ωB97M-V//ωB97X-D3(BJ) gives the gas-phase dissociation Cu(acac)(thf)⁻ (in loosely held pieces) → Cu(thf) + acac⁻ (acac: acetylacetonato, thf: tetrahydrofuran) (remark: not checked against measurements; the ion is at best metastable; a dipole-bound anion wouldn't show in this basis) a dissociation energy D_0 of 1.07 eV.
ωB97M-V//ωB97X-D3(BJ) predicts that the gas-phase dissociation Nb(O)H(OiPr)2⁻ → NbH(OiPr)2⁻ + O (remark: not checked against measurements; a ground state's spin is unsure) has a dissociation energy D_0 of 7.90 eV.
ωB97M-V//ωB97X-D3(BJ) predicts that the gas-phase dissociation Ti(C5Me5)H3⁺ (rearranged) → Ti(C5Me5)H2⁺ + H (remark: not checked against measurements) has a dissociation energy D_0 of 1.88 eV.
ωB97M-V//ωB97X-D3(BJ) predicts that the gas-phase dissociation Sn(hmds)(OH)⁺ → Sn(hmds)⁺ + OH (hmds: bis(trimethylsilyl)amido) (remark: not checked against measurements) has a dissociation energy D_0 of 1.93 eV.
ωB97M-V//ωB97X-D3(BJ) gives the gas-phase dissociation SiMe3(NiPr2)⁺ → SiMe3 + NiPr2⁺ (rearranged) (remark: not checked against measurements) a dissociation energy D_0 of 1.37 eV.
ωB97M-V//ωB97X-D3(BJ) gives the gas-phase dissociation LaH(iPr)2⁺ → La(iPr)2⁺ + H (remark: not checked against measurements) a dissociation energy D_0 of 0.93 eV.
ωB97M-V//ωB97X-D3(BJ) gives the gas-phase dissociation GaCl2(NMe2)⁺ → GaCl2 + NMe2⁺ (rearranged) (remark: not checked against measurements) a dissociation energy D_0 of 0.53 eV.
ωB97M-V//ωB97X-D3(BJ) predicts that the gas-phase dissociation NbF4(OtBu)⁺ (in loosely held pieces) → NbF4⁺ + OtBu (remark: not checked against measurements) has a dissociation energy D_0 of 2.72 eV.